amorphous gallium zinc oxide with an atomic Ga:Zn ratio of 1:1, Zn atom (bonded to 4 O; 2.65 Å from the defect) at interstitial H (charge -1; as a hydroxyl; nearest metals Ga at 2.4 Å, Ga at 2.6 Å, Zn at 2.7 Å, Ga at 2.8 Å and Ga at 2.8 Å)
functional: HSE06 on r2SCAN geometries
remark: such values missed their lab check; a learned potential made the glass; metals trap two of the electrons; the sign means little, as η is near 1
⁶⁷Zn NQCC (C_Q): -25.9 MHz

amorphous SiO2 with a surface OH density of 4.1 nm⁻², loss peak (mostly the rock of CH3 bonded to N) in the infrared difference spectrum (after less before, reacting groups only, field normal to the surface, 20 cm-1 line width) of the step O-H* + (O)2Hf(NEtMe)2* → (O)3Hf(NEtMe)* + HNEtMe (earlier: Hf(NEtMe)4 binds at O-H and loses NEtMe as HNEtMe, then the grafted group loses NEtMe as HNEtMe to another O-H), supercell cross-section 1.5 nm²
functional: r2SCAN+rVV10
remark: not checked against measurements; one small patch, and a learned potential made the glass; the product may have lower forms
IR int. loss (normalized per cell, height-matched single line): 26 km/mol

H at an interstitial site in amorphous In-Sc oxide (In:Sc = 5:1 at. ratio), site-averaged
functional: HISS
remark: a learned potential made the glass; leaves out levels buried in the valence band, so may be too shallow
filled Kohn-Sham level of H relative to the conduction band minimum, charge -1: -2.79 eV

transition state for B diffusion into Si/Ti-terminated Ti5Si3(0001), between the most favorable site in the first 2.15 Å below the surface and the most favorable one 2.15–4.3 Å down, 2.1 B atoms/nm²
functional: rev-vdW-DF2
ν_⊥(B) (lower of two modes perpendicular to the path, fixed host): 553 cm⁻¹
vibrational wavenumber of B in the frozen host (upper of two modes normal to the path): 558 cm⁻¹